## cubic HfRuIrAl [F-43m], +2% uniaxial strain along [111]
r2SCAN meta-GGA results
mean atomic volume: 15.3 Å³/atom

## rhombohedral InAl$_4$P$_5$ [R3m]
DFT (PBEsol) results
remark: without LO-TO splitting
maximum zone-center phonon frequency (no LO-TO splitting): 465 cm-1

## LaNiAl4Ge2 [R-3m], +1% biaxial strain in the (0001) plane
HSE06 hybrid DFT results
computed band gap E$_g$: 0.00 eV

## La2AlTe [Cmcm], on the lattice of La2InTe
HSE06 hybrid DFT results
electronic DOS in a window of about ±0.2 eV centered on the Fermi energy: 0.521 states/eV per atom

## Ta2GeC [R3m]
r²SCAN+rVV10 results
electronic DOS in a window of about ±0.2 eV centered on the Fermi energy: 0.268 states/eV per atom
average v$_F$: 6.183 10⁵ m/s

## NiCo3 [Pm-3m], on the lattice of MoCo3
OFR2 results
electronic DOS in a window of about ±0.2 eV centered on the Fermi energy: 1.018 states/eV per atom
average v$_F$: 3.230 10⁵ m/s
spin polarisation of the electronic states near the Fermi level: -73.10 %
largest atomic spin magnetic moment: 1.794 μB

## zinc-blende cadmium selenide, +2.4% biaxial strain in the (110) plane, other dimensions held
PET-OMAD-S (machine-learned potential) results
E$_{strained}$ − E$_{unstrained}$: 11.16 meV per atom
mean in-plane normal stress in the tension-positive convention: 2.513 GPa

## monoclinic Rb$_2$LaBiS$_4$ [P2/m], at 4 GPa
DFT (PBEsol) results
lowest zone-center optical phonon frequency (negative if imaginary): 52.82 cm-1